DFT results

LaCuO₃ (Ama2) by TM (remark: doubtful: the cell isn't fully relaxed) → heat of formation -2.10 eV atom⁻¹
Ag₃In₄Sn (P4mm) by DFT-r2SCAN → heat of formation 0.04 eV atom⁻¹
Ge₂S₂SeTe (Pm) by vdW-DF3-opt2 (remark: doubtful: it includes the strain energy of another functional's geometry) → heat of formation -0.14 eV atom⁻¹
pseudocubic CdIn₂Se₄ by PET-OMat-S (machine-learned potential) → heat of formation -0.58 eV atom⁻¹
ScAuPd4 (F-43m) by MS0 → heat of formation -0.54 eV atom⁻¹
Hf₃ZrSb₂As₂ (P6̄m2) by PET-MAD-S 1.6 (machine-learned potential) → heat of formation -0.97 eV atom⁻¹
LaPdSn₂ (Cmcm) by PET-OMAD-S (machine-learned potential) → heat of formation -0.83 eV atom⁻¹
Fe3CoPt4 (P4/mmm) by DFT-r2SCAN (remark: doubtful: it includes the strain energy of another functional's geometry) → heat of formation -0.28 eV atom⁻¹
Sr₂Sn₂Bi (Cmmm) by mBEEF (remark: doubtful: it includes the strain energy of another functional's geometry) → heat of formation -0.65 eV atom⁻¹
V₅In₄ (I4/mmm) by DFT (LDA) (remark: doubtful: it includes the strain energy of another functional's geometry) → heat of formation 0.25 eV atom⁻¹
Cd₂Mg₅S₄Se₃ (R3m) by DFT-PBEsol → heat of formation -1.11 eV atom⁻¹
KBrF₂ (R3̄m) by vdW-DF-cx → heat of formation -2.00 eV atom⁻¹
W₂NbSe₄Te₂ (P3m1) by r²SCAN+rVV10 → heat of formation -0.51 eV atom⁻¹
Ti6Ga2Se (Fm-3m) by MACE-MPA-0 (machine-learned potential) → heat of formation -0.29 eV atom⁻¹
AsSb (P6₃mc) by RPA@r²SCAN → heat of formation 0.26 eV atom⁻¹
Ti₂FeIr₂PdAl₂ (P4̄m2) by DFT-PBEsol → heat of formation -0.83 eV atom⁻¹